melilite-type MnSr₂Ge₂OS₆, FM spin arrangement
functional: HSE
calculated Eg: 3.08 eV
experiment: MnSr2Ge2OS6 (tetragonal, P-421m): band gap 3.51 eV

Co₃Ru₂Si₁₀ (space group No. 166), at a pressure of 7.5 GPa
functional: r²SCAN
V/N: 13.0 Å³ per atom